First-principles data

With r²SCAN+rVV10, we obtain for initially bare Au(111), after adsorbing 6.9 O per nm² (0.87 nm² cell) (remark: a rebuilt layer, which a real surface needn't reach; from a provisional projection) a mean ICOHP of the intact Au–Au back bonds before modification, for surface Au bonded to 1 O of the added atoms of -0.67 eV and an average back-bond ICOHP to Au after surface modification (unbroken bonds, surface Au with 1 added O) of -0.64 eV.